First-principles data

Task: estimate the PBEsol ΔSCF on r2SCAN+rVV10 geometries result for a surface Mo atom (bonded to 10 Mo, and to C and Al of the adsorbate; 0.1 Å above the adsorbate-free surface's top heavy atom) beside intact adsorbed AlHMe2 on bare (110)-oriented molybdenum surface (coverage = 0.89/nm2) (remark: its lab check passed, but had no case like this; partly dissociated, with a bond stretched by over 18%; at best metastable, as a reacted form is lower).
Answer: core-level Mo 3d5/2 binding energy (from the Fermi level, calibrated to one measured line) 227.64 eV and core-level Mo 3d5/2 binding-energy shift (relative to the substrate's own line) -0.25 eV